Calculated properties

| Formula | Symmetry | Method | Compression modulus [GPa] |
|---|---|---|---|
| Si3Ge5 | P-43m | MACE-MPA-0 (machine-learned potential) | 76 |